First-principles data

LDA gives AlGaLa2O6 in R-3 (remark: doubtful: it includes the strain energy of another functional's geometry) a ΔE_mix vs. R-3c LaAlO3 and R-3c LaGaO3 of 3.831 meV/atom.